Calculated properties

Q: What does PET-OMat-S (machine-learned potential) give for AlRh3Ca2 (space group R-3m)?
A: The volume is 18.2 Å³ per atom.

Q: What does r2SCAN give for Hg3Cd3S5Se (space group P3m1)?
A: The volume is 26.3 Å³ per atom.